Computed values

When In4AlSb5 (I-4m2) is calculated with GAM, the calculated band gap is 0.00 eV.
We ran HSE06 on L12 NbRh3 and found that its lowest optical phonon at the zone centre (negative if imaginary) is 147.7 cm⁻¹.